* ordered K<sub>0.5</sub>Na<sub>0.5</sub>I (R-3m): r2SCAN+rVV10 m<sub>e</sub>* 0.31 m_e
* CoAcAsO<sub>6</sub> (C2): r2SCAN+U m<sub>e</sub>* 17.00 m_e
* SrP<sub>2</sub>F<sub>12</sub> (P-4m2): r2SCAN+rVV10 m<sub>e</sub>* 0.65 m_e
* KTl2Ni2F7 (I4/mmm): r2SCAN+U m<sub>e</sub>* 0.92 m_e
* UNd<sub>2</sub>Se<sub>5</sub> (Pnma): r2SCAN+rVV10 m<sub>e</sub>* 1.40 m_e
* Fe<sub>4</sub>Ce<sub>2</sub>Rb<sub>2</sub>O<sub>9</sub> (Cmmm): r2SCAN+U m<sub>e</sub>* 2.00 m_e
* AuO (P21/c): r2SCAN+rVV10 m<sub>e</sub>* 2.80 m_e
* α-HfF<sub>4</sub>: r²SCAN m<sub>e</sub>* 2.70 m_e
* RuLuCa<sub>2</sub>O<sub>6</sub> (P2<sub>1</sub>/c): r²SCAN m<sub>e</sub>* 1.10 m_e
* Rb<sub>3</sub>H<sub>2</sub>I<sub>3</sub> (P-1): r2SCAN+rVV10 m<sub>e</sub>* 0.50 m_e
* orthorhombic TiLaO<sub>3</sub>: r2SCAN+U m<sub>e</sub>* 1.70 m_e
* AgIrI4 (C2/m): r2SCAN+rVV10 m<sub>e</sub>* 1.00 m_e
* (C<sub>4</sub>H<sub>8</sub>N<sub>10</sub>)Cl<sub>2</sub>·2H<sub>2</sub>O (P-1): r2SCAN+rVV10 m<sub>e</sub>* 11.00 m_e
* TiMg<sub>2</sub>O<sub>4</sub> (Pbam): r²SCAN m<sub>e</sub>* 2.30 m_e
* CuBaP (I4<sub>1</sub>md): r²SCAN m<sub>e</sub>* 0.20 m_e
* MoKRbSe<sub>4</sub> (P2<sub>1</sub>/m): r2SCAN+rVV10 m<sub>e</sub>* 1.80 m_e
* FeN (Pmmn): r²SCAN m<sub>e</sub>* 2.80 m_e
* C10H10N4O (P-1): r2SCAN+rVV10 m<sub>e</sub>* 25.00 m_e
* FrLiI2 (P4/nmm): r2SCAN+rVV10 m<sub>e</sub>* 0.32 m_e
* FeAu2CrS4 (P-3m1): r²SCAN m<sub>e</sub>* 1.50 m_e
* C<sub>10</sub>H<sub>5</sub>F<sub>4</sub>MnO<sub>2</sub> (P-1): r2SCAN+rVV10 m<sub>e</sub>* 4.30 m_e
* Ga<sub>2</sub>BeS<sub>4</sub> (I-42m): r²SCAN m<sub>e</sub>* 0.28 m_e
* C<sub>9</sub>H<sub>11</sub>FN<sub>2</sub>O<sub>3</sub> (P-1): r2SCAN+rVV10 m<sub>e</sub>* 2.60 m_e
* Y<sub>3</sub>Sr<sub>4</sub>F<sub>17</sub> (P1): r²SCAN m<sub>e</sub>* 1.10 m_e